Simulation summary

Task: estimate the r2SCAN+rVV10 on rev-vdW-DF2 geometries result for an ordered monolayer of the amine C4H11N (R-NH2 → RNH2*, R = butyl) on bare θ-TaN(0001), ending in Ta (5.38 molecules per nm², 2 per cell) (remark: not checked against measurements; the uncoated surface has a lower, rebuilt form).
Answer: energy of reaction per attached molecule starting from the unfunctionalised substrate and the gas (negative if downhill) -1.37 eV

Task: estimate the BEEF-vdW on rev-vdW-DF2 geometries result for an ordered monolayer of the aminosilane C16H37NSi (O-H* + R-SiMe2(NMe2) → O-SiMe2R* + HNMe2, R = dodecyl) on hydroxylated wurtzite ZnO(0001), with 5.6 bridging OH per nm² (2.22 molecules per nm², 2 per cell) (remark: not checked against measurements; the polar slab has an unscreened field).
Answer: energy of reaction per attached molecule starting from the unfunctionalised substrate and the gas (negative if downhill) -1.47 eV

Task: estimate the BEEF-vdW on rev-vdW-DF2 geometries result for an ordered monolayer of the phosphonic acid C2H7O3P (R-PO(OH)2 → RPO3H* + H*, R = ethyl, H* on a surface anion) on uncoated GaN(10-10) substrate (2.43 molecules per nm², 2 per cell) (remark: not checked against measurements; protons moved, so the layer isn't quite the equation's product).
Answer: energy of reaction per attached molecule starting from the unfunctionalised substrate and the gas (negative if downhill) -4.87 eV

Q: What does r2SCAN+rVV10 on rev-vdW-DF2 geometries give for an ordered monolayer of the phosphonic acid C18H39O3P (R-PO(OH)2 → RPO3* + H2, R = octadecyl) on clean Ir(111) (4.49 molecules per nm², 2 per cell) (remark: not checked against measurements; a thicker slab probably binds a little more strongly)?
A: The energy of reaction per attached molecule starting from the unfunctionalised substrate and the gas (negative if downhill) is -2.67 eV.

Task: estimate the BEEF-vdW on rev-vdW-DF2 geometries result for an ordered monolayer of the amine C10H6F17N (R-NH2 → RNH2*, R = 1H,1H,2H,2H-perfluorodecyl) on clean Pt(111) (3.75 molecules per nm², 1 per cell) (remark: not checked against measurements).
Answer: energy of reaction per attached molecule starting from the unfunctionalised substrate and the gas (negative if downhill) -1.47 eV and Φ_bare 5.91 eV

Task: estimate the rev-vdW-DF2 result for an ordered monolayer of the carboxylic acid C7HF5O2 (R-COOH → RCOO* + ½ H2, R = pentafluorophenyl) on clean Ru(0001) (2.65 molecules per nm², 1 per cell) (remark: not checked against measurements).
Answer: energy of reaction per attached molecule starting from the unfunctionalised substrate and the gas (negative if downhill) -1.69 eV, monolayer formation energy per unit area from the uncoated surface and the gas (negative if favourable) -4.5 eV/nm² and Φ_bare 5.33 eV

Q: What does r2SCAN+rVV10 on rev-vdW-DF2 geometries give for an ordered monolayer of the phosphonic acid C11H23O3P (R-PO(OH)2 → RPO3H* + ½ H2, R = undec-10-enyl) on clean Al(111) (3.63 molecules per nm², 1 per cell) (remark: not checked against measurements; a thicker slab binds a little more weakly)?
A: The energy of reaction per attached molecule starting from the unfunctionalised substrate and the gas (negative if downhill) is -3.34 eV.

Task: estimate the optB88-vdW on rev-vdW-DF2 geometries result for an ordered monolayer of the amine C6H7N (R-NH2 → RNH2*, R = phenyl) on clean β-Ga2O3(010) (2.91 molecules per nm², 2 per cell) (remark: not checked against measurements; the uncoated surface has a lower, rebuilt form).
Answer: energy of reaction per attached molecule starting from the unfunctionalised substrate and the gas (negative if downhill) -1.95 eV

Task: estimate the BEEF-vdW on rev-vdW-DF2 geometries result for an ordered monolayer of the amine C12H27N (R-NH2 → RNH2*, R = dodecyl) on uncoated NiAl(110) substrate (4.33 molecules per nm², 1 per cell) (remark: not checked against measurements).
Answer: energy of reaction per attached molecule starting from the unfunctionalised substrate and the gas (negative if downhill) -1.28 eV and Φ_bare 4.93 eV

Task: estimate the BEEF-vdW on rev-vdW-DF2 geometries result for an ordered monolayer of the alcohol C4H10O (R-OH → RO* + H*, R = butyl, H* on a surface anion) on uncoated MgO(100) substrate (4.55 molecules per nm², 2 per cell) (remark: not checked against measurements; protons moved, so the layer isn't quite the equation's product).
Answer: energy of reaction per attached molecule starting from the unfunctionalised substrate and the gas (negative if downhill) -0.79 eV

Q: What does rev-vdW-DF2 give for an ordered monolayer of the phosphonic acid C10H6F17O3P (R-PO(OH)2 → RPO3H* + H*, R = 1H,1H,2H,2H-perfluorodecyl, H* on a surface anion) on clean rutile GeO2(110) (2.24 molecules per nm², 2 per cell) (remark: not checked against measurements; sensitive to the slab's thickness; protons moved, so the layer isn't quite the equation's product)?
A: The energy of reaction per attached molecule starting from the unfunctionalised substrate and the gas (negative if downhill) is -3.66 eV and the monolayer formation energy per unit area from the uncoated surface and the gas (negative if favourable) is -8.2 eV/nm².

Q: What does BEEF-vdW on rev-vdW-DF2 geometries give for an ordered monolayer of the carboxylic acid C8H8O2 (R-COOH → RCOO* + H*, R = benzyl, H* on a surface anion) on pristine (-111) facet of monoclinic-phase HfO2 (2.29 molecules per nm², 1 per cell) (remark: not checked against measurements)?
A: The energy of reaction per attached molecule starting from the unfunctionalised substrate and the gas (negative if downhill) is -2.51 eV.

Q: What does rev-vdW-DF2 give for an ordered monolayer of the alkyne C6H10 (R-C≡CH → RCC* + ½ H2, R = butyl) on clean Ag(111) (5.56 molecules per nm², 2 per cell) (remark: not checked against measurements)?
A: The energy of reaction per attached molecule starting from the unfunctionalised substrate and the gas (negative if downhill) is -0.33 eV, the monolayer formation energy per unit area from the uncoated surface and the gas (negative if favourable) is -1.8 eV/nm² and the Φ_bare is 4.77 eV.

Q: What does optB88-vdW on rev-vdW-DF2 geometries give for an ordered monolayer of the alcohol C10H5F17O (R-OH → RO* + ½ H2, R = 1H,1H,2H,2H-perfluorodecyl) on clean W(110) (2.83 molecules per nm², 1 per cell) (remark: not checked against measurements)?
A: The energy of reaction per attached molecule starting from the unfunctionalised substrate and the gas (negative if downhill) is -2.77 eV.

Q: What does optB88-vdW on rev-vdW-DF2 geometries give for an ordered monolayer of the thiol C7H8S (R-SH → RS* + H*, R = benzyl, H* on a surface anion) on pristine (-111) facet of monoclinic-phase ZrO2 (2.25 molecules per nm², 1 per cell) (remark: not checked against measurements)?
A: The energy of reaction per attached molecule starting from the unfunctionalised substrate and the gas (negative if downhill) is -2.08 eV.

Q: What does optB88-vdW on rev-vdW-DF2 geometries give for an ordered monolayer of the phosphonic acid C6H2F5O3P (R-PO(OH)2 → RPO3H* + H*, R = pentafluorophenyl, H* on a surface anion) on uncoated AlN(10-10) substrate (2.59 molecules per nm², 2 per cell) (remark: not checked against measurements; protons moved, so the layer isn't quite the equation's product)?
A: The energy of reaction per attached molecule starting from the unfunctionalised substrate and the gas (negative if downhill) is -7.10 eV.